Computed values

O dangling bond (backed by one Si) near the interface of amorphous SiO2 on monolayer MoS2, 0.8 Å into the amorphous SiO2 from interface 2 / HSE06+D3(BJ) (remark: one site in one model; includes a wider rearrangement of the stack; this method missed its lab check) / defect level (+1/-1) above the valence band edge of monolayer MoS2: 0.86 eV
interstitial hydrogen near the interface between amorphous Al2O3 and monolayer MoS2, 0.3 Å into the monolayer MoS2 from interface 2, bonded to 1 O at charge +1, bonded to 1 S at charge -1 / HSE06+D3(BJ) (remark: one site in one model; a metastable level; this method missed its lab check) / defect level (0/-1) above the valence band edge of monolayer MoS2: 1.91 eV / (0/-1) thermodynamic charge transition level referenced to the conduction-band minimum of monolayer MoS2, positive downward: 0.21 eV / Fermi level above the amorphous Al2O3 VBM at which charge states 0 and -1 have equal formation energy: 3.04 eV / E_CBM(a-Al2O3) − ε(0/-1): 2.40 eV